cubic NaSrAlH6 [F-43m, cubic] was studied in r2SCAN shifted to the HSE06 gap, where its lowest photon energy with direct absorption coefficient α_dir ≥ 10 μm⁻¹ equals 5.32 eV, its direct-transition absorption coefficient α(589 nm) equals 0.00 per μm and its ideal solar conversion efficiency of a 0.5 micron thick PV cell without phonon-assisted absorption equals 0.0 %.

tetragonal Ba2InAl4Ge3 [P-4m2, tetragonal] was studied in r2SCAN meta-GGA, where its barium 5p occupation number per atom equals 5.9, its DOS-weighted average of E − E_F over occupied Ba 5p states equals -14.26 eV, its indium 5s occupation number per atom equals 1.2, its DOS-weighted average of E − E_F over occupied In 5s states equals -5.95 eV, its indium 5p occupation number per atom equals 2.4 and its DOS-weighted average of E − E_F over occupied In 5p states equals -3.24 eV.